* barium vanadium oxide BaV4O6 (space group P4/mmm): SCAN+rVV10 mean density of states in a window of roughly ±0.4 eV centred on EF 0.363 states/eV per atom